## gaseous Hhfac, Hhfac: hexafluoroacetylacetone (enol), hfac: hexafluoroacetylacetonate
PBE0-D3(BJ) results
shortest C-F distance: 1.320 Å
longest C-F distance: 1.34 Å